DFT results

Formula  Space group  Case  Theory  net spin moment [μ_B/atom]
Al2Mn3B2  Cmmm  moments aligned ferromagnetically  HSE06 hybrid DFT  0.60
CrSrF4  I4/mcm  moments aligned ferromagnetically  PBEsol+U  0.67